At the PBEsol+DMFT level, TiMnF₆ [R-3] shows a maximum PM-phase persistent d-shell moment of 4.898 μ_B and a max. d-shell μ_inst of 4.908 μ_B.

At the PBEsol+DMFT level, AgNiTe [F-43m] (using the NiCuTe cell parameters) shows a maximum PM-phase persistent d-shell moment of 0.073 μ_B, a max. d-shell μ_inst of 0.911 μ_B and a mass enhancement m*/m of 1.234.

At the PBEsol+DMFT level, AuNi [Pm-3m] shows a maximum PM-phase persistent d-shell moment of 0.391 μ_B, a max. d-shell μ_inst of 1.010 μ_B and a mass enhancement m*/m of 2.669.

According to PBEsol+DMFT, B2 CoTi [Pm-3m] has a maximum PM-phase persistent d-shell moment of 0.484 μ_B, a max. d-shell μ_inst of 1.626 μ_B and a mass enhancement m*/m of 1.707.

According to PBEsol+DMFT, InSnNi₂ [P4/mmm] has a maximum PM-phase persistent d-shell moment of 0.031 μ_B, a max. d-shell μ_inst of 0.919 μ_B and a mass enhancement m*/m of 1.182.

At the PBEsol+DMFT level, W₃Ta₂Mo [P-3m1] shows a maximum PM-phase persistent d-shell moment of 0.000 μ_B, a max. d-shell μ_inst of 1.718 μ_B and a mass enhancement m*/m of 1.017.

According to PBEsol+DMFT, RhIrBaO₆ [P312] ([0001] axis strained uniaxially by +1%) has a maximum PM-phase persistent d-shell moment of 0.000 μ_B, a max. d-shell μ_inst of 1.275 μ_B and a mass enhancement m*/m of 1.012.

According to PBEsol+DMFT, VO2 [P63mc] has a maximum PM-phase persistent d-shell moment of 0.778 μ_B, a max. d-shell μ_inst of 1.578 μ_B and a mass enhancement m*/m of 2.212.